## AuCuInGaTe4 (I-4)
DFT (r2SCAN) results
calculated band gap: 0.17 eV

## Hg5CdS4Te2 (P3m1, #156), +1% uniaxial strain along [11-20]
DFT (r2SCAN) results
volume: 29.0 Å³/atom

## CsRb2TeH (P4/mmm, #123)
DFT (LDA) results
hole mass (harmonic mean over directions): 0.478 m_e

## ScGaAlN3 (I4mm), -0.8% uniaxial strain along [001]
PET-OMat-S (machine-learned potential) results
energy relative to the unstrained cell: 0.490 meV/atom
uniaxial stress, positive in tension: -1.994 GPa

## MgAgInSe3 (Cm)
DFT (r2SCAN) results
electron effective mass: 0.13 m_e

## Mg6SO3Se2 (P1, #1), +3% biaxial strain in the (100) plane, other dimensions held
DFT (r2SCAN) results
remark: without LO-TO splitting
highest zone-center phonon: 509 cm-1

## Al4WMo (Cmmm, #65)
vdW-DF3-opt1 results
density of states within about 0.2 eV of the Fermi level: 0.837 states/eV per atom

## ZnGeAsSb (Cc, #9)
PET-MAD-S 1.6 (machine-learned potential) results
volume: 25.3 Å³/atom